compound; space group; case; functional; remark; result
gas-phase reaction AsH2(NHMe) → AsH + MeNH2; -; -; ωB97M(2)//PBE0-D3(BJ); "not checked against measurements; the products need a change of spin"; enthalpy of activation at 298 K (one step) 191.3 kJ mol⁻¹
SiH₂Cl₂ adsorbed on bare TiSi₂(001), Strukturbericht type C54; -; coverage 0.64 per nm², intact; rev-vdW-DF2; "may include a relaxation of the slab itself; the thin slab distorts; the surface is metastable, as it has a lower form; at best metastable, as a reacted form is lower in r2SCAN+rVV10"; shortest Si-Ti bond length between adsorbate and surface 2.58 angstrom
InGaZnO₄ quenched into the amorphous state at 3 K ps⁻¹; -; "In atom (with a share of the trapped electrons; neighbours O at 2.10, 2.10, 2.14, 2.29 and 2.32 Å; nearest metal Ga at 2.99 Å; 2.0 Å from the defect) at an O vacancy (charge 0; the missing O was bonded to 3 In and 1 Zn; nearest metals In at 1.4 Å, In at 2.0 Å, In at 2.7 Å, Zn at 2.7 Å and Ga at 3.1 Å)"; LAK ΔSCF on r2SCAN geometries; "not checked against measurements; a learned potential made the glass; it may ionize in a larger cell"; In 3d binding energy relative to the average for indium in the defect-free film -0.79 eV
low-cristobalite SiO₂(101) (single-silanol coverage: 4.9 nm⁻²); -; "band of the Si-I stretch of I bonded to Si (mixed with the skeletal bend at SiH2 bonded to I and O; one mode per cell) at the reacting site before the step O-SiH2I* + H2O → O-SiH2(OH)* + HI (earlier: SiH2I2 binds at O-H and loses I as HI), 1.6 nm² cell"; DFT-PBEsol; "not checked against measurements; less sure, as it couples to atoms that were held; rough, from few k-points"; per-cell infrared absorption intensity summed over x and y in the surface plane 73 km/mol
amorphous In-Ga-Zn-O (In:Ga:Zn = 1:3:6); -; "O atom (neighbours Ga at 1.83 Å (which has 4 O), Zn at 1.93 Å (3 O), In at 2.07 Å (5 O); 3.49 Å from the defect) at an O vacancy holding one H (charge 0; as H on metal; the missing O was bonded to 1 In, 1 Ga and 2 Zn; nearest metals Zn at 1.7 Å, Zn at 1.9 Å, Ga at 2.2 Å, In at 2.3 Å and Zn at 2.8 Å)"; HSE06 on r2SCAN geometries; "not checked against measurements; a learned potential made the glass; it may ionize in a larger cell; this form is never the stable one in HSE06"; "isotropic ¹⁷O hyperfine constant a_iso -27.4 MHz; ¹⁷O hyperfine coupling Axx (smallest-magnitude principal value) -21.1 MHz; oxygen-17 principal hyperfine parameter A of intermediate magnitude -21.2 MHz; ¹⁷O hyperfine tensor eigenvalue of greatest magnitude -39.8 MHz"
amorphous In-Ga-Zn oxide (In:Ga:Zn = 1:3:2); -; "In atom (bonded to 6 O; 2.32 Å from the defect) at an O vacancy (charge +2; the missing O was bonded to 1 In and 3 Ga; nearest metals Ga at 2.2 Å, In at 2.3 Å, Ga at 2.5 Å, Ga at 2.6 Å and Ga at 3.0 Å)"; LAK on r2SCAN geometries; "such values missed their lab check, which had only other elements; a learned potential made the glass"; ¹¹⁵In nuclear quadrupole coupling constant (C_Q) -78 MHz
monoclinic HfO2(001) on amorphous SiO2; -; "O vacancy with 2 La in place of 2 Hf beside it (charge -1; spin moment 1 μB; 0.9 Å into the monoclinic HfO2 from the interface; nearest its centre are La at 1.8 Å, La at 1.9 Å and O at 2.3 Å) in a stack"; PBEsol on HSE06 geometries; "atoms' shifts narrowly missed their lab check; one small model of the interface; includes a wider rearrangement of the stack"; "initial-state contribution to the defect-induced O 1s binding-energy shift of an atom 4.0 Å from the defect's center -0.98 eV; initial-state contribution to the defect-induced O 1s binding-energy shift of an atom 4.1 Å from the defect's center -0.08 eV; initial-state contribution to the defect-induced O 1s binding-energy shift of an atom 4.2 Å from the defect's center -0.42 eV; initial-state contribution to the defect-induced O 1s binding-energy shift of an atom 4.3 Å from the defect's center -0.31 eV; initial-state contribution to the defect-induced O 1s binding-energy shift of an atom 4.6 Å from the defect's center -0.14 eV; initial-state contribution to the defect-induced Si 2p binding-energy shift of an atom 4.7 Å from the defect's center -0.42 eV"
diamond cubic Si; Fd-3m; interstitial N next to interstitial O, charge 0, spin 1/2, about Cs symmetry, nucleus: Si with 1 N at 1.75 Å and 3 Si at 2.32 to 2.42 Å, 2.72 Å from the atom with the most spin; PBEsol on HSE06 geometries; "this charge is never the stable one; the isotropic part lacks core polarization"; "²⁹Si Fermi contact term -37.9 MHz; anisotropic part b of the silicon-29 hyperfine interaction (where A∥ = a + 2b) -1.12 MHz"